Computed values

Calculations on He(i) in CoSi (cobalt monosilicide) in P213 (alternative low-energy configuration, He coordinated to 3 Si and 4 Co, 1.66 Å from the closest Si site of the defect-free lattice) with DFT-r2SCAN (remark: not checked against measurements) yield a relative energy (above r2SCAN's most stable site, which has He next to 2 Co and 1 Si; without zero-point energy) of 0.02 eV.